- Br-segregated Mo(001)/TiN(001) coincidence interface, one solute atom per 0.79 nm², matched at 8:9 surface cells, rotated by 45°, TiN strained by -0.7% and -0.7%: RPBE (remark: the same calculation in r2SCAN missed its lab check; an idealized interface, with no sites tried inside the TiN) Rice-Wang change in work of separation per solute atom, solute on the Mo fracture surface (negative if embrittling) -3.89 eV
- monoclinic hafnium(IV) oxide in #14, substitutional Sc impurity at the Hf site neighboring an O vacancy defect, on the O site with 4 Hf neighbours at a mean 2.20 Å, net spin 1 μB at charge 0 and 0 μB at charge -1, in a metastable form at charge 0: HSE06 hybrid DFT ΔQ (0/-1) 2.79 amu^½ Å, maximum displacement of any atom between the q = 0 and q = -1 geometries 0.11 Å
- oxygen vacancy in amorphous indium–gallium–zinc oxide (In:Ga:Zn atomic ratio 1:2:1), mean over sites: r²SCAN + transition-state theory (remark: a learned potential made the glass; not checked against measurements; leaves out hops that are too fast for the theory, which lowers the mean) log10(rate/s⁻¹) at T = 250 °C, vacancy migration by the lowest-barrier single hop, charge +2 7.1, log10(rate/s⁻¹) at T = 400 °C, vacancy migration by the lowest-barrier single hop, charge +2 8.4
- periodic (101) heterostructure of rutile-structured TiO2 and ZrO2, 1 and 3 cation planes in turn, stress-free, space group Pc, the ideal rutile cell's axes: DFT (PBEsol) (remark: not checked against measurements) unit-cell edge length a 4.791 Å, unit cell parameter b 4.802 Å, length of lattice vector c 3.172 Å, unit-cell volume per formula unit (V/Z) 36.49 Å³, largest cell-angle deviation Δθ_max from 90° 0.3 deg
- Al(111) (clean surface), surface Al atom (bonded to 9 Al, and to Cl of the adsorbate; 0.1 Å above the adsorbate-free surface's top heavy atom) beside reacted Si2Cl6 (split into Cl5Si2 (on Al) and Cl (on Al)), coverage 0.91 per nm²: r²SCAN on r²SCAN+rVV10 geometries (remark: other products may be lower) ground-state QTAIM charge of Al 0.33 e, Al Bader charge (core-hole state, incl. hole charge) -0.98 e
- H2F3⁻ attack on cluster-modeled low-k organosilicate (Si(CH3)2(OH)-OSiH3) in water with Si-O bond rupture, 3 further explicit waters, etchant at 1 mol/L, associative path: r²SCAN-D4/SMD//B3LYP-D4 (remark: this method missed its lab check) relative Gibbs energy of the pre-reactive complex (25 °C, separated reactants as zero) 12.1 kJ mol⁻¹, Gibbs energy of activation Δ‡G for TS1 measured from the isolated reactants (formation of the Si-F bond, 25 °C) 69.0 kJ mol⁻¹, G_rel of the intermediate (adduct, 25 °C, separated reactants as reference) 58.4 kJ mol⁻¹, free-energy change from the separated reactants to the second transition state (Si–O bond scission accompanied by hydrogen transfer) at 25 °C 62.7 kJ mol⁻¹, Gibbs free energy change from the separated reactants to the product complex at 25 °C 8.3 kJ mol⁻¹
- N_ad on TiSi(210) (mixed Si/Ti termination), axes b < c < a, the most weakly bound atom of an adsorbed layer of 10.3 N atoms/nm² (10 per cell), with the others left on the surface, most stable site: rev-vdW-DF2 (remark: the layer reconstructs the surface, and other reconstructions may be lower; metastable, as a structure with one of the layer's atoms under the surface lies lower) smallest of the three nitrogen vibration frequencies in the rigid-lattice approximation 405 cm^-1, median of the three nitrogen vibration frequencies in the rigid-lattice approximation 431 cm^-1, vibrational wavenumber of N in the frozen host (highest of its three modes) 666 cm^-1
- wurtzite GaN in P63mc, Fe on Ga's site next to In on Ga's site, charge +1, spin 2, about Cs symmetry, nucleus: Ga with 4 N at 1.93 to 1.99 Å, 3.16 Å from the atom with the most spin, mean of 2 alike: HSE06 hybrid DFT (remark: the isotropic part lacks core polarization) Fermi contact term for ⁶⁹Ga 15.0 MHz, ⁶⁹Ga anisotropic hyperfine parameter b (A∥ = a + 2b) 0.84 MHz
- aqueous equilibrium [Cu(C10H12N2O8)]²⁻ + H2O ⇌ [Cu(C10H12N2O8)(OH)]³⁻ + H⁺, ligand, in any protonation state: ethylenediaminetetraacetate: ωB97M-V/SMD//B3LYP-D4 with no outer waters and a literature proton hydration energy (remark: this method missed its lab check; the method's mean absolute error on like measurements is 4.1 log units) negative base-10 logarithm of the acid dissociation constant at 25 °C 17.1, standard Gibbs free energy of reaction at 25 °C 97.7 kJ mol⁻¹
- Pt in Fm-3m, W on Pt's site at the 1/2⟨110⟩ 60° dislocation, Burgers vector 1/2⟨110⟩, line along ⟨110⟩, glide plane (111), one defect per 8.3 Å of line: DFT (PBEsol) shortest interatomic distance to W at the core 2.66 Å, Löwdin atomic charge of W at the dislocation core 0.28 e, distance from the dislocation core center to the most stable site 4.8 Å, ΔV/V (Voronoi) of its most favorable site in the clean core 2.7 %
- As2Se3 with an amorphous structure, one N2 molecule, at one cell's bottleneck, centred 2.44 Å from the nearest atom of the undisturbed glass, closest contact N to Se 2.86 Å, at the transition state: r²SCAN+rVV10 (remark: a learned potential made the glass; the top is approximate, as no saddle converged) net Bader charge on the molecule -0.09 e, intramolecular bond length 1.116 Å, maximum displacement d_max of any glass atom 0.99 Å, deformation energy of the glass 0.46 eV
- Ru(C6H6) adsorbed on Al/Ru-terminated RuAl(110): rev-vdW-DF2 minimum Ru-Ru bond length between adsorbate and surface 2.46 Å, d_min(Ru–Al), adsorbate Ru to surface Al 2.76 Å, r_max(Ru–C), adsorbate-internal bonds 2.29 Å, longest C-C bond length in the adsorbate 1.43 Å
- gallium dangling bond back-bonded to three nitrogen atoms near the interface of SiO2 on polar Al0.25Ga0.75N faces, 0.6 Å into the Al0.25Ga0.75N from interface 1, the metal face, (0001), of Al0.25Ga0.75N against SiO2, total charge 0, reaction: among the atoms of Ga• + HF, a step that breaks F-H and forms Al-F and O-H: HSE06 hybrid DFT (remark: one path at one site in one model; a more direct path may be much lower; an end point may not be fully relaxed; the start is hardly a minimum; the climb out of an intermediate well exceeds this barrier; more than one step, with one saddle converged; not checked against measurements) forward energy barrier 0.00 eV
- hexagonal SiC (carborundum) in #186, 6H polytype, in shear on (10-10) along [-12-10], other stresses relaxed: r2SCAN meta-GGA minimum optical phonon frequency at Γ (24.5% shear strain, imaginary shown as negative) 3.99 THz
- cubic NiSi2 (nickel disilicide) in #225, C interstitial migration, at the highest saddle for diffusion in three dimensions, C next to 2 Si and 2 Ni: r2SCAN meta-GGA (remark: rough, from a coarse k-mesh) defect relaxation volume 10.0 Å³
- orthorhombic Mo2C (molybdenum hemicarbide) in #60, Nb diffusion by exchange with a vacancy, on Mo's site, paired with a vacancy of Mo, axes a < c < b, rich limits set by the pure elements or spontaneous vacancies, ignoring other compounds: optB86b-vdW on r²SCAN geometries (remark: the same calculation in r2SCAN missed its lab check; diffusion in real samples may be far faster) activation energy of diffusion with equilibrium vacancies, Mo-rich 5.33 eV, activation energy of diffusion with equilibrium vacancies, C-rich 5.05 eV